Within r2SCAN shifted to the HSE06 gap, CuP4N7 (Pmn2_1) is found to have a threshold energy for direct absorption of 1 per micrometer of 4.57 eV, a calculated absorption onset relative to the band gap of 0.11 eV, a threshold energy for direct absorption of 10 per micrometer of 4.77 eV, a direct-transition absorption coefficient α(589 nm) of 0.00 per μm and an ideal solar conversion efficiency of a 0.5 micron thick PV cell without phonon-assisted absorption of 0.0 %. potassium hydride (Fm-3m) was studied in r2SCAN shifted to the HSE06 gap, where its threshold energy for direct absorption of 10 per micrometer equals 4.59 eV, its direct-transition absorption coefficient α(589 nm) equals 0.00 per μm and its ideal solar conversion efficiency of a 0.5 micron thick PV cell without phonon-assisted absorption equals 0.0 %. Within HSE06, Na3LiNp2Se6 (C2/m) is found to have a calculated min. direct gap of 2.21 eV. Rb2LiVF6 (Fm-3m) was studied in r2SCAN+U, where its NN V–F separation equals 1.96 angstrom, its NN Li–F separation equals 2.14 angstrom and its NN Rb–F separation equals 2.90 angstrom.